Relaxed structures from a DFT study of As on Ga's site at the P core of the 90° Shockley partial in GaP (F-43m)

They can include metastable forms and reference structures, such as a clean host or a free molecule. Learned potentials proposed many of the starting structures, and made any amorphous part.

The defect in the dipole's cell (AsGa287P288, charge -3, net moment 1 μB), relaxed in r2SCAN:
576
Lattice="18.8726 -18.9398 0.0166 21.1277 18.9398 -0.0294 0 0 15.4207" pbc="T T T"
Ga 21.859 -15.377 0.047
P 15.073 -13.019 0.045
P 21.755 -13.016 0.029
Ga 17.302 -12.227 0.039
Ga 23.948 -12.191 0.011
P 10.559 -9.889 0.042
P 17.272 -9.86 0.026
Ga 12.795 -9.067 0.022
Ga 19.502 -9.073 0.016
P 19.531 -6.71 0.009
Ga 8.265 -5.885 0.032
Ga 15.091 -5.906 0.011
P 34.8 -3.602 0.005
P 8.179 -3.522 0.034
P 15.216 -3.543 0.002
Ga 3.665 -2.76 0.048
Ga 17.485 -2.755 -0.002
P 17.819 -0.405 -0.005
Ga 34.419 0.324 0.029
P 34.087 2.699 0.034
P 7.344 2.775 0.001
P 13.819 2.891 -0.008
Ga 29.409 3.412 0.009
Ga 16.01 3.617 -0.008
Ga 36.299 3.553 0.038
P 29.431 5.825 0.008
P 22.685 5.921 -0.012
P 16.077 5.959 -0.01
Ga 31.681 6.64 0.025
Ga 18.281 6.739 -0.011
Ga 24.931 6.695 -0.009
P 18.292 9.093 -0.007
P 24.957 9.066 -0.001
Ga 13.878 9.829 -0.005
Ga 20.505 9.876 -0.003
Ga 27.195 9.853 0.007
P 13.844 12.166 0.013
P 20.463 12.235 0.007
P 27.167 12.226 0.006
Ga 16.028 12.994 -0.011
Ga 22.68 13.018 0.007
P 22.577 15.377 0.019
Ga 18.098 16.165 0.025
P 19.662 -16.177 0.061
Ga 30.562 -2.945 0.058
P 3.344 -0.402 0.123
P 36.688 -0.413 0.097
Ga 1.109 0.4 0.099
Ga 7.606 0.39 0.07
Ga 13.388 0.593 0.236
P 31.043 -0.67 0.383
Ga 11.169 0.589 1.305
P 32.899 -0.497 1.642
P 11.77 -3.434 1.803
P 27.55 -0.461 1.778
P 10.56 2.834 1.833
P 25.048 -12.982 1.923
P 20.609 -9.866 1.942
P 27.216 -9.863 1.906
Ga 22.823 -9.069 1.932
Ga 29.438 -9.138 1.908
P 29.417 -6.815 1.898
P 22.842 -6.715 1.922
Ga 18.43 -5.918 1.938
Ga 25.06 -5.937 1.907
Ga 11.707 -5.822 1.889
P 18.55 -3.552 1.938
P 25.131 -3.582 1.891
Ga 27.347 -2.82 1.874
Ga 33.637 -2.755 1.873
Ga 14.119 -2.698 1.911
Ga 20.797 -2.75 1.916
P 21.084 -0.394 1.918
Ga 16.828 0.4 1.949
Ga 23.338 0.404 1.87
P 17.044 2.765 1.92
P 23.684 2.757 1.903
Ga 25.979 3.508 1.89
Ga 6.253 3.612 1.909
Ga 19.259 3.564 1.919
Ga 12.723 3.677 1.897
P 19.36 5.929 1.918
P 26.052 5.89 1.915
P 12.77 6.003 1.915
Ga 8.374 6.743 1.874
Ga 14.985 6.729 1.918
Ga 21.586 6.718 1.919
Ga 28.313 6.656 1.935
P 14.987 9.069 1.92
P 21.614 9.082 1.925
P 28.335 9.054 1.933
Ga 17.183 9.876 1.922
Ga 23.843 9.869 1.928
P 17.138 12.23 1.922
P 23.814 12.236 1.937
Ga 19.338 13.021 1.935
Ga 26.044 13.038 1.939
P 19.229 15.381 1.947
Ga 21.426 16.17 1.944
P 16.34 -16.17 1.986
Ga 18.553 -15.373 1.984
P 18.433 -13.014 1.965
Ga 13.905 -12.282 1.973
Ga 20.648 -12.226 1.954
P 13.904 -9.886 1.957
Ga 16.146 -9.08 1.955
Ga 9.441 -9.043 1.964
P 16.184 -6.704 1.952
P 9.45 -6.642 1.954
Ga 31.611 -6.044 1.973
P 31.537 -3.724 2.024
P 4.834 -3.535 1.979
Ga 7.065 -2.689 2.003
P 14.633 -0.383 1.979
Ga 4.482 0.407 2.026
Ga 37.776 0.411 1.99
P 30.473 2.596 1.983
P 4.087 2.761 1.956
Ga 32.838 3.323 1.956
P 32.801 5.772 1.958
P 21.134 18.533 1.973
P 6.763 -0.331 2.127
Ga 29.754 0.292 2.084
P 11.319 -0.35 3.531
Ga 26.582 0.35 3.722
Ga 26.115 -9.11 3.839
P 26.105 -6.775 3.834
P 12.808 -6.641 3.849
Ga 28.328 -6.086 3.824
Ga 21.761 -5.917 3.849
P 28.303 -3.775 3.787
P 21.869 -3.557 3.839
P 34.786 -3.513 3.819
Ga 24.097 -2.768 3.819
Ga 10.756 -2.644 3.783
P 24.356 -0.41 3.813
As 34.508 0.293 3.774
P 27.066 2.696 3.84
P 13.748 2.769 3.814
P 20.343 2.766 3.846
Ga 15.956 3.552 3.843
Ga 22.592 3.558 3.835
Ga 9.489 3.661 3.78
P 16.049 5.914 3.845
P 22.696 5.927 3.843
P 9.476 5.999 3.795
Ga 18.258 6.714 3.846
Ga 24.943 6.707 3.842
Ga 11.681 6.755 3.841
P 11.671 9.086 3.836
P 18.28 9.076 3.848
Ga 16.027 13.051 3.834
P 19.662 -16.173 3.914
Ga 21.866 -15.379 3.901
P 15.075 -13.039 3.9
P 21.752 -13.021 3.882
Ga 17.305 -12.237 3.892
Ga 23.954 -12.228 3.865
P 10.559 -9.884 3.887
P 17.274 -9.87 3.879
P 23.907 -9.877 3.857
Ga 19.503 -9.078 3.869
Ga 12.789 -9.038 3.873
P 19.536 -6.716 3.86
Ga 15.073 -5.878 3.877
Ga 8.339 -5.782 3.889
P 15.168 -3.506 3.882
P 8.363 -3.367 3.896
Ga 3.64 -2.767 3.895
Ga 17.459 -2.739 3.867
P 3.322 -0.405 3.902
P 17.801 -0.389 3.919
Ga 1.093 0.405 3.907
Ga 13.529 0.39 3.89
Ga 20.05 0.408 3.873
P 34.119 2.677 3.918
P 7.294 2.888 3.857
Ga 29.4 3.447 3.898
Ga 36.349 3.534 3.893
P 29.424 5.845 3.883
Ga 31.681 6.649 3.866
P 24.978 9.085 3.852
Ga 13.891 9.827 3.851
Ga 20.494 9.866 3.852
Ga 27.222 9.889 3.857
P 13.867 12.159 3.862
P 20.453 12.227 3.86
P 27.223 12.282 3.86
Ga 22.669 13.012 3.862
P 22.558 15.372 3.87
Ga 18.111 16.181 3.878
Ga 30.436 -2.933 3.953
P 36.821 -0.365 4
Ga 7.748 0.583 4.123
P 29.859 -0.622 4.333
Ga 9.962 0.581 5.182
P 27.851 -0.618 5.438
P 25.12 -3.602 5.748
Ga 27.342 -2.917 5.706
P 10.533 2.828 5.691
Ga 12.732 3.588 5.749
Ga 8.379 6.739 5.738
Ga 18.556 -15.37 5.847
P 18.433 -13.011 5.825
P 25.047 -12.981 5.806
Ga 13.95 -12.226 5.825
Ga 20.649 -12.226 5.812
P 20.607 -9.866 5.799
P 27.223 -9.86 5.766
P 13.925 -9.849 5.799
Ga 16.164 -9.064 5.804
Ga 22.82 -9.072 5.783
Ga 29.439 -9.107 5.779
Ga 9.443 -9.047 5.814
P 29.425 -6.779 5.773
P 16.201 -6.698 5.792
P 22.838 -6.719 5.777
P 9.45 -6.646 5.814
Ga 25.058 -5.954 5.764
Ga 31.635 -6.021 5.796
Ga 18.445 -5.914 5.789
Ga 11.704 -5.824 5.795
P 31.591 -3.695 5.815
P 4.809 -3.56 5.812
P 18.57 -3.553 5.781
P 11.756 -3.431 5.792
Ga 20.818 -2.751 5.775
Ga 33.71 -2.759 5.775
Ga 7.025 -2.703 5.805
Ga 14.076 -2.676 5.832
P 21.135 -0.398 5.782
P 33.461 -0.369 5.769
Ga 16.669 0.409 5.839
Ga 23.372 0.408 5.763
P 30.676 2.731 5.82
P 4.077 2.766 5.817
P 17.022 2.763 5.778
P 23.683 2.764 5.766
Ga 25.962 3.531 5.754
Ga 6.254 3.612 5.806
Ga 19.251 3.556 5.77
P 12.759 5.942 5.756
P 19.356 5.923 5.772
P 26.049 5.906 5.774
P 32.852 5.892 5.796
Ga 14.969 6.712 5.772
Ga 21.583 6.711 5.771
Ga 28.307 6.68 5.798
P 14.981 9.058 5.778
P 21.611 9.076 5.777
P 28.332 9.069 5.791
Ga 17.175 9.882 5.767
Ga 23.84 9.859 5.78
P 17.13 12.243 5.764
P 23.806 12.224 5.785
Ga 19.337 13.024 5.787
Ga 26.033 13.02 5.783
P 19.233 15.384 5.801
Ga 21.434 16.177 5.804
P 21.211 18.546 5.839
P 16.342 -16.162 5.873
P 6.5 -0.385 5.877
P 14.376 -0.323 5.95
Ga 4.315 0.397 5.857
Ga 31.159 0.417 5.936
Ga 37.856 0.433 5.928
Ga 32.931 3.512 5.854
P 9.804 -0.375 7.386
Ga 10.402 -2.67 7.632
P 24.545 -0.408 7.613
Ga 26.885 0.349 7.561
P 27.126 2.714 7.646
Ga 9.502 3.634 7.634
P 21.756 -13.015 7.74
Ga 23.949 -12.192 7.722
P 10.563 -9.872 7.746
P 17.278 -9.853 7.737
P 23.913 -9.848 7.713
Ga 12.801 -9.058 7.731
Ga 19.508 -9.067 7.728
Ga 26.127 -9.082 7.694
P 12.838 -6.677 7.703
P 19.541 -6.703 7.72
P 26.129 -6.743 7.694
Ga 28.342 -5.996 7.699
Ga 8.266 -5.884 7.743
Ga 15.096 -5.901 7.722
Ga 21.771 -5.909 7.709
P 28.362 -3.67 7.667
P 34.799 -3.562 7.715
P 8.179 -3.521 7.745
P 15.221 -3.54 7.713
P 21.893 -3.546 7.701
Ga 30.549 -2.892 7.743
Ga 17.49 -2.752 7.712
Ga 24.134 -2.752 7.686
P 17.828 -0.402 7.71
Ga 20.063 0.407 7.696
P 7.344 2.776 7.713
P 20.338 2.766 7.699
P 13.818 2.893 7.703
Ga 29.441 3.456 7.739
Ga 16.008 3.62 7.704
Ga 22.587 3.558 7.695
P 22.687 5.923 7.701
P 29.439 5.855 7.719
P 9.469 5.975 7.661
P 16.076 5.963 7.702
Ga 11.679 6.729 7.681
Ga 18.278 6.746 7.696
Ga 24.935 6.693 7.706
Ga 31.69 6.663 7.734
P 11.67 9.064 7.684
P 18.289 9.102 7.695
P 24.959 9.065 7.711
Ga 13.88 9.837 7.702
Ga 20.504 9.879 7.704
Ga 27.197 9.854 7.722
P 13.848 12.173 7.716
P 20.463 12.237 7.711
P 27.167 12.227 7.718
Ga 16.024 13.026 7.696
Ga 22.68 13.02 7.716
P 22.578 15.378 7.726
Ga 18.106 16.179 7.729
P 19.665 -16.175 7.777
Ga 21.861 -15.376 7.76
P 15.08 -13.009 7.761
Ga 17.308 -12.221 7.754
Ga 3.666 -2.76 7.757
P 3.358 -0.402 7.83
P 36.722 -0.4 7.78
Ga 34.443 0.345 7.831
Ga 1.129 0.404 7.811
Ga 7.605 0.391 7.782
P 34.091 2.72 7.765
Ga 36.305 3.562 7.764
P 31.002 -0.669 7.908
Ga 13.383 0.596 7.948
Ga 11.166 0.591 9.017
P 11.769 -3.432 9.512
P 10.559 2.836 9.545
P 25.05 -12.978 9.635
P 27.222 -9.853 9.618
Ga 22.828 -9.063 9.644
Ga 29.442 -9.112 9.625
P 29.43 -6.786 9.621
P 22.853 -6.707 9.635
Ga 18.439 -5.91 9.649
Ga 25.073 -5.924 9.622
Ga 11.707 -5.82 9.6
P 25.17 -3.568 9.615
P 18.566 -3.545 9.647
Ga 27.399 -2.801 9.604
Ga 14.118 -2.697 9.62
Ga 20.818 -2.743 9.627
P 27.731 -0.455 9.558
P 21.148 -0.39 9.612
Ga 23.435 0.395 9.567
P 17.044 2.768 9.63
P 23.708 2.754 9.607
Ga 26.005 3.494 9.612
Ga 6.253 3.615 9.622
Ga 19.259 3.569 9.627
Ga 12.721 3.68 9.608
P 19.359 5.934 9.625
P 26.064 5.882 9.622
P 12.769 6.006 9.626
Ga 14.983 6.735 9.628
Ga 21.585 6.721 9.629
Ga 8.376 6.751 9.587
P 14.984 9.074 9.63
P 21.612 9.085 9.634
P 28.338 9.054 9.648
Ga 17.182 9.879 9.625
Ga 23.842 9.871 9.639
P 17.137 12.23 9.622
P 23.812 12.238 9.647
Ga 19.338 13.02 9.639
P 19.234 15.372 9.648
P 16.333 -16.173 9.71
Ga 18.543 -15.374 9.699
P 18.436 -13.011 9.678
Ga 13.913 -12.258 9.687
Ga 20.65 -12.223 9.666
P 13.912 -9.867 9.667
P 20.614 -9.861 9.654
Ga 16.153 -9.068 9.666
Ga 9.443 -9.041 9.676
P 16.192 -6.694 9.662
P 9.45 -6.64 9.665
Ga 31.629 -6 9.67
P 31.602 -3.685 9.685
P 4.831 -3.535 9.691
Ga 7.063 -2.69 9.715
Ga 33.731 -2.711 9.657
P 14.631 -0.382 9.688
P 33.352 -0.416 9.723
Ga 30.03 0.288 9.746
Ga 4.48 0.407 9.742
Ga 16.826 0.403 9.656
Ga 37.79 0.4 9.704
P 30.529 2.635 9.68
P 4.088 2.763 9.669
Ga 32.862 3.396 9.692
P 32.807 5.822 9.66
Ga 28.324 6.655 9.66
Ga 26.042 13.038 9.651
Ga 21.426 16.171 9.65
P 21.15 18.534 9.67
P 6.762 -0.331 9.84
P 11.316 -0.351 11.241
Ga 26.121 -9.094 11.55
P 26.118 -6.758 11.55
Ga 28.332 -6.03 11.542
P 28.35 -3.718 11.531
Ga 24.119 -2.757 11.54
Ga 10.755 -2.645 11.493
P 24.423 -0.407 11.524
Ga 26.691 0.326 11.517
Ga 34.563 0.351 11.511
P 13.747 2.769 11.523
P 20.348 2.768 11.548
Ga 22.6 3.554 11.538
Ga 9.488 3.662 11.491
P 22.699 5.925 11.548
P 9.475 5.999 11.507
Ga 24.948 6.703 11.548
P 11.668 9.087 11.547
P 19.657 -16.177 11.626
Ga 21.86 -15.379 11.612
P 15.085 -13.017 11.61
P 21.753 -13.02 11.593
Ga 17.309 -12.225 11.603
Ga 23.955 -12.223 11.576
P 10.56 -9.877 11.6
P 17.281 -9.859 11.589
P 23.912 -9.871 11.568
Ga 19.508 -9.071 11.58
Ga 12.79 -9.033 11.585
P 19.543 -6.709 11.571
P 12.81 -6.637 11.56
Ga 15.075 -5.874 11.586
Ga 21.769 -5.909 11.561
Ga 8.339 -5.784 11.601
P 21.886 -3.551 11.551
P 34.83 -3.588 11.562
P 15.171 -3.503 11.589
P 8.361 -3.368 11.607
Ga 30.525 -2.919 11.615
Ga 3.634 -2.766 11.608
Ga 17.462 -2.736 11.571
P 3.313 -0.405 11.617
P 17.812 -0.387 11.616
Ga 1.077 0.398 11.625
Ga 13.527 0.39 11.599
Ga 20.067 0.408 11.557
P 27.09 2.692 11.557
P 34.098 2.715 11.608
P 7.293 2.888 11.569
Ga 29.427 3.41 11.617
Ga 15.955 3.554 11.552
Ga 36.303 3.554 11.6
P 29.438 5.825 11.599
P 16.048 5.916 11.554
Ga 18.258 6.715 11.553
Ga 31.682 6.659 11.581
Ga 11.678 6.757 11.551
P 18.278 9.075 11.553
P 24.979 9.083 11.559
Ga 13.885 9.834 11.56
Ga 20.492 9.867 11.562
Ga 27.223 9.888 11.571
P 13.862 12.163 11.568
P 20.45 12.226 11.57
P 27.221 12.281 11.572
Ga 16.039 13.01 11.558
Ga 22.665 13.014 11.572
P 22.553 15.373 11.582
Ga 18.128 16.174 11.586
P 36.805 -0.407 11.654
Ga 7.744 0.582 11.837
P 30.179 -0.64 11.89
Ga 9.96 0.58 12.892
P 27.85 -0.518 13.347
Ga 27.351 -2.792 13.426
P 33.544 -0.432 13.449
Ga 23.354 0.405 13.443
P 10.533 2.827 13.4
Ga 8.378 6.74 13.448
P 18.429 -13.017 13.534
P 25.046 -12.98 13.516
Ga 13.941 -12.228 13.53
Ga 20.645 -12.228 13.522
P 20.608 -9.867 13.51
P 27.222 -9.858 13.476
P 13.923 -9.849 13.511
Ga 9.442 -9.052 13.529
Ga 16.162 -9.065 13.513
Ga 22.821 -9.068 13.493
Ga 29.436 -9.101 13.489
P 29.425 -6.773 13.482
P 16.199 -6.698 13.501
P 22.843 -6.714 13.489
P 9.45 -6.649 13.527
Ga 31.636 -6.022 13.51
Ga 18.442 -5.914 13.497
Ga 25.061 -5.934 13.475
Ga 11.703 -5.826 13.507
P 31.604 -3.702 13.532
P 4.806 -3.56 13.523
P 18.565 -3.554 13.486
P 25.143 -3.587 13.468
P 11.757 -3.432 13.502
Ga 20.812 -2.752 13.476
Ga 33.734 -2.791 13.483
Ga 7.023 -2.703 13.517
Ga 14.076 -2.677 13.54
P 21.12 -0.399 13.475
Ga 16.674 0.408 13.539
P 30.69 2.657 13.548
P 4.076 2.765 13.527
P 17.024 2.762 13.484
P 23.683 2.761 13.47
Ga 25.967 3.531 13.46
Ga 32.926 3.511 13.525
Ga 6.253 3.613 13.517
Ga 12.733 3.585 13.458
Ga 19.253 3.554 13.474
P 12.759 5.938 13.464
P 19.356 5.922 13.479
P 26.049 5.906 13.482
P 32.843 5.891 13.513
Ga 14.967 6.711 13.482
Ga 21.584 6.709 13.477
Ga 28.311 6.668 13.505
P 14.978 9.057 13.487
P 21.609 9.075 13.486
P 28.333 9.062 13.502
Ga 17.18 9.862 13.483
Ga 23.839 9.857 13.488
P 17.139 12.212 13.486
P 23.803 12.223 13.495
Ga 19.337 13.018 13.503
Ga 26.03 13.021 13.494
P 19.234 15.373 13.52
Ga 21.429 16.176 13.52
P 16.322 -16.176 13.568
Ga 18.536 -15.381 13.554
P 6.495 -0.386 13.591
Ga 31.313 0.332 13.635
Ga 4.308 0.396 13.571
Ga 37.798 0.402 13.594
P 21.179 18.542 13.559
P 14.38 -0.323 13.655
P 9.805 -0.376 15.096
Ga 26.679 0.337 15.201
Ga 10.403 -2.671 15.342
Ga 9.502 3.632 15.343
P 23.914 -9.845 15.423
Ga 26.129 -9.077 15.403
P 12.835 -6.684 15.415
P 26.133 -6.735 15.402
Ga 28.347 -5.981 15.402
Ga 21.759 -5.916 15.416
P 21.867 -3.556 15.409
P 28.36 -3.645 15.371
Ga 24.096 -2.754 15.382
P 24.395 -0.407 15.36
Ga 20.05 0.407 15.394
P 27.079 2.698 15.37
P 20.334 2.765 15.406
Ga 22.584 3.555 15.397
P 9.469 5.971 15.37
Ga 11.679 6.722 15.388
P 11.669 9.055 15.388
